DFT results

Crystal  Space group  Functional  Mean distance from the I site to its 3 nearest neighbours [Å]
KO3I  P21/m  DFT-PBEsol  1.826